First-principles data

RPBE//rev-vdW-DF2 gives the reaction MoCp(CO)2* → Mo(CO)2* + (Cp)* on Mo(110) (remark: this method puts whole depositions too far uphill) a reaction energy E_rxn, non-interacting separate adsorbates of 0.88 eV.